{"formula": "hexagonal MnFeGe", "case": "+2% axial strain in the [1-100] direction", "xc": "r2SCAN meta-GGA", "net magnetization [Bohr magnetons per atom]": 1.8}
{"formula": "tetragonal Mn4Ni5", "sg": "I4/mmm, no. 139", "xc": "LDA (VWN)", "remark": "not the ground state", "net magnetization [Bohr magnetons per atom]": 1.5}
{"formula": "tetragonal ScMnRuGe2", "sg": "I-4m2, no. 119", "case": "cell parameters taken from YMnRuGe2", "xc": "GGA-PBEsol", "net magnetization [Bohr magnetons per atom]": 0.5}
{"formula": "hexagonal UPtSn", "sg": "P-62m, no. 189", "xc": "LDA (VWN)", "net magnetization [Bohr magnetons per atom]": 0.9}
{"formula": "monoclinic Pd3CoPtNi5", "sg": "Pm, no. 6", "case": "(001)-plane biaxial strain: +1.5%", "xc": "BEEF-vdW", "net magnetization [Bohr magnetons per atom]": 0.7}
{"formula": "orthorhombic Pt3PdNi4", "sg": "Pmm2, no. 25", "xc": "GGA-PBEsol", "net magnetization [Bohr magnetons per atom]": 0.5}
{"formula": "monoclinic Ca2Co3PdGe2P2", "sg": "C2, no. 5", "xc": "r2SCAN meta-GGA", "net magnetization [Bohr magnetons per atom]": 0.3}
{"formula": "trigonal Co4Pd3Ni3", "sg": "P3m1, no. 156", "case": "+2% axial strain in the [11-20] direction", "xc": "GGA-PBEsol", "net magnetization [Bohr magnetons per atom]": 1.0}
{"formula": "tetragonal LaRuMnSi2", "sg": "I-4m2, no. 119", "xc": "HSE12s", "net magnetization [Bohr magnetons per atom]": 0.6}
{"formula": "L12 FePd3", "sg": "Pm-3m", "case": "-2.4% uniaxial strain along [110], other dimensions held", "xc": "r2SCAN meta-GGA", "net magnetization [Bohr magnetons per atom]": 1.1, "observed": "unstrained FePd3 (Cu3Au type, Pm-3m): saturation moment per atom 1.1 μB (atomically ordered, low temperature)"}
{"formula": "tetragonal V5CuFe4", "sg": "P4/mmm, no. 123", "xc": "r2SCAN meta-GGA", "remark": "doubtful: it relaxed to a cell whose proportions differ from the given one's by over 8%", "net magnetization [Bohr magnetons per atom]": 0.0}
{"formula": "monoclinic chromium pentafluoride (CrF5)", "sg": "C2/m, no. 12", "case": "cell parameters taken from MoF5", "xc": "r2SCAN+D3(BJ)", "net magnetization [Bohr magnetons per atom]": 0.2}
{"formula": "tetragonal Hf4MnCu", "sg": "P4/mmm, no. 123", "case": "+1% axial strain in the [100] direction", "xc": "MS-B86bl", "net magnetization [Bohr magnetons per atom]": 0.0}
{"formula": "monoclinic RbRuO3", "sg": "P2_1/c, no. 14", "xc": "HSE06 hybrid DFT", "remark": "not the ground state; doubtful", "net magnetization [Bohr magnetons per atom]": 0.2}
{"formula": "trigonal potassium hexafluoroiridate(IV) (K2IrF6)", "sg": "P-3m1, no. 164", "xc": "LAK", "net magnetization [Bohr magnetons per atom]": 0.1}
{"formula": "FeCo5Pd", "sg": "R3m", "xc": "GGA-PBEsol", "net magnetization [Bohr magnetons per atom]": 1.6}
{"formula": "orthorhombic Y2TiFe3Ge4", "sg": "C222, no. 21", "case": "cell parameters taken from Y2MnFe3Ge4", "xc": "GGA-PBEsol", "net magnetization [Bohr magnetons per atom]": 0.3}
{"formula": "tetragonal La5TiSe4", "sg": "I4/m, no. 87", "xc": "r2SCAN meta-GGA", "net magnetization [Bohr magnetons per atom]": 0.6}
{"formula": "trigonal CsYMnCl6", "sg": "P-31m, no. 162", "xc": "DD-r2SCANH", "net magnetization [Bohr magnetons per atom]": 0.6}
{"formula": "orthorhombic lead iron tantalate (Pb2FeTaO6)", "sg": "Pmm2, no. 25", "case": "+1% axial strain in the [001] direction", "xc": "HSE12s", "remark": "not the ground state", "net magnetization [Bohr magnetons per atom]": 0.5}
{"formula": "GdSn3", "sg": "Pm-3m", "xc": "PBEsol+U", "remark": "not the ground state", "net magnetization [Bohr magnetons per atom]": 1.8}
{"formula": "HfCr2AlC2", "sg": "P63/mmc", "xc": "GGA-PBEsol", "net magnetization [Bohr magnetons per atom]": 0.4}
{"formula": "monoclinic CoNi4Cu3", "sg": "P2/m, no. 10", "case": "+2% biaxial (001) strain at constant perpendicular cell length", "xc": "HISS", "remark": "doubtful: the cells may be in different spin or electronic states, so their differences needn't come from the stated change", "net magnetization [Bohr magnetons per atom]": 0.7}
{"formula": "monoclinic HfV2SnS8", "sg": "P2/m, no. 10", "xc": "HISS", "net magnetization [Bohr magnetons per atom]": 0.2}
{"formula": "tetragonal UPd5Al2", "sg": "I4/mmm, no. 139", "xc": "GGA-PBEsol", "net magnetization [Bohr magnetons per atom]": 0.3}
{"formula": "orthorhombic Rh2Pd7", "sg": "Fmmm, no. 69", "xc": "HSE06 hybrid DFT", "remark": "doubtful", "net magnetization [Bohr magnetons per atom]": 0.7}
{"formula": "tetragonal CrRhPtPd", "sg": "P4mm, no. 99", "case": "(100)-plane biaxial strain: -1.5%", "xc": "r2SCAN meta-GGA", "net magnetization [Bohr magnetons per atom]": 0.0}
{"formula": "hexagonal Sr3MnN3", "sg": "P6_3/m, no. 176", "case": "(0001)-plane biaxial strain: -0.5%", "xc": "GGA-PBEsol", "net magnetization [Bohr magnetons per atom]": 0.2}
{"formula": "triclinic CuTaVO6", "sg": "P1, no. 1", "xc": "LDA+U", "remark": "not the ground state", "net magnetization [Bohr magnetons per atom]": 0.1}
{"formula": "FeBiO4", "sg": "I41/a", "case": "at 1.5 GPa", "xc": "GGA-PBEsol", "net magnetization [Bohr magnetons per atom]": 0.5}
{"formula": "trigonal Ta2Ru7Co", "sg": "P3m1, no. 156", "xc": "HSE06 hybrid DFT", "net magnetization [Bohr magnetons per atom]": 0.2}
{"formula": "trigonal Mn2FeNi9", "sg": "P-3m1, no. 164", "xc": "r2SCAN meta-GGA", "net magnetization [Bohr magnetons per atom]": 1.4}